A surface Zn atom (bonded to 3 O, and to O of the adsorbate; 1.4 Å below the adsorbate-free surface's top heavy atom; one of 2 alike) beside intact adsorbed Mo(CO)6 on hydroxylated wurtzite ZnO(0001), with 5.6 bridging OH per nm² (coverage 0.92 per nm²) was studied in HSE06 ΔSCF on r²SCAN+rVV10 geometries (remark: its lab check passed, but had no case like this; the slab has an unscreened polarization field; the slab's own field lowers the top's lines by roughly 0.2 eV against the substrate's; a bond of the surface opens), where its Zn 2p3/2 CLS relative to the substrate component equals 0.23 eV.